| Crystal | Symmetry | Case | Method | Remark | Result |
|---|---|---|---|---|---|
| InFrSe$_2$ | R$\bar{3}$m | - | PET-MAD-S 1.6+D3(BJ) (machine-learned potential) | - | ΔE$_f$ -1.0 eV/atom |
| AlPS2Se2 | P1 | - | r2SCAN+SOC | - | ΔE$_f$ -0.6 eV/atom |
| InHf$_3$N | Pmmm | - | r²SCAN | - | volume 18 A^3/atom |
| ZnSnS$_2$ | R3m | under biaxial strain of +1.5% in the (0001) plane, other dimensions fixed | LC-ωPBE | - | theoretical E$_g$^dir 6.053 eV |
| InCu$_2$TlCl$_6$ | R$\bar{3}$ | at p = 1 GPa | PET-OMat-S (machine-learned potential) | without LO-TO splitting | maximum zone-center phonon frequency (no LO-TO splitting) 279 cm⁻¹ |
| GaPtSc | P6$_3$/mmc | with the lattice vectors of TiPtGa | PBEsol | - | min. optical phonon freq. at Γ (imag. as negative) 92.25 cm⁻¹ |
| diantimony trisulfide (Sb$_2$S$_3$) | Pmn2$_1$ | - | PET-MAD-S 1.6+D3(BJ) (machine-learned potential) | - | min. optical phonon freq. at Γ (imag. as negative) 32.80 cm⁻¹ |
| PbOs$_2$Ti | Fm$\bar{3}$m | - | HISS | - | volume 16 A^3/atom |